Simulation summary

hybrid DFT (HSE06) gives K2OsBr6 (Fm-3m) (+2% uniaxial strain along [111], other dimensions held) (remark: doubtful: the cells may be in different spin or electronic states, so their differences needn't come from the stated change) a largest on-site spin moment of 1.622 Bohr magnetons.

r²SCAN+D3(BJ)+SOC gives Ta$_{5}$W$_{3}$ (Im$\bar{3}$m, no. 229) a N(E) within ~0.2 eV of E$_{F}$ of 0.906 states/eV per atom.

WC gives AuSn$_{2}$Bi (P2$_{1}$/m, no. 11) a N(E) within ~0.2 eV of E$_{F}$ of 0.501 states/eV per atom.

DFT (r2SCAN) predicts that CoPdNi$_{3}$ (Imm2, no. 44) (ε = +2.4% along [001], all other strain components zero) has a net spin moment of 0.89 Bohr magnetons per atom.

WC gives MoO$_{2}$ (Pa$\bar{3}$, no. 205) a net spin moment of 0.62 Bohr magnetons per atom.

DFT (LDA) gives C$_{4}$H$_{4}$GaI$_{3}$N$_{2}$ (P$\bar{1}$, no. 2) ((001) biaxial strain, ε$_{∥}$ = +1.6%, ε$_{⊥}$ = 0) (remark: doubtful) a conduction-band effective mass of 5.10 m_0.

DFT (r2SCAN) predicts that Cu$_{7}$Sn$_{3}$ (C2/m, no. 12) (in the unit cell of Ni$_{7}$Sn$_{3}$) has a computed band gap E$_{g}$ of 0.00 eV.

rSCAN gives Y5Ga4 (C2/m) a N(E) within ~0.2 eV of E$_{F}$ of 0.647 states/eV per atom.